Calculated properties

With r2SCAN, we obtain for Y$_2$RuRhGa (Imm2) a volume of 19.9 Å³/atom.
Calculations on Na$_5$InBr$_6$ (C2/m) with HSE06 yield a theoretical least direct gap of 3.88 eV and a theoretical band gap with spin-orbit coupling of 3.86 eV.